[PBEsol] B4N2AsP (P1): longest distance from P to its first shell of neighbours = 2.001 Å